First-principles data

LaIr7 (Fm-3m); r2SCAN; shear modulus 157 GPa; tensile modulus 397 GPa
PdOsNb<sub>6</sub> (I4/mmm, No. 139); r2SCAN; shear modulus 75 GPa; tensile modulus 200 GPa
SbSiTe3 (#148); r2SCAN; shear modulus 10 GPa; tensile modulus 25 GPa
Zr<sub>2</sub>Hf<sub>2</sub>N<sub>3</sub> (C2/m, No. 12); PBEsol; shear modulus 119 GPa; tensile modulus 302 GPa